Calculated properties

At the r2SCAN level, gamma-TiCu (space group P4/nmm) (+3% biaxial strain in the (001) plane) shows a calculated band gap Eg of 0.0 eV.
At the HSE06 level, cubic boron nitride shows a calculated band gap Eg of 5.8 eV. In the lab, it shows a band gap of 6.4 eV (zincblende, 300 K, indirect).